Au2ClCs6H3 [C2/m] | r²SCAN+rVV10 | Cs 5p electron count per atom (filled states) 6.0 | VBM-referenced center of mass of the occupied Cs 5p partial DOS -9.26 eV | Au 5d electron count per atom (filled states) 9.9 | VBM-referenced center of mass of the occupied Au 5d partial DOS -2.86 eV | H 1s electron count per atom (filled states) 1.6 | VBM-referenced center of mass of the occupied H 1s partial DOS -1.42 eV
Mn12NRh4 [P2/m] | r2SCAN | Mn 3d electron count per atom (filled states) 5.5 | centroid of the occupied Mn 3d PDOS (E_F = 0) -3.35 eV | Rh 4d electron count per atom (filled states) 8.5 | centroid of the occupied Rh 4d PDOS (E_F = 0) -2.79 eV | N 2p electron count per atom (filled states) 4.4 | centroid of the occupied N 2p PDOS (E_F = 0) -6.03 eV